optPBE-vdW gives Zr₂TiCo₆P₆ (Fmmm) (remark: doubtful: it includes the strain energy of another functional's geometry) an energy of mixing from ZrCo2P2 and TiCo2P2 in the I4/mmm structure of 3.611 meV/atom.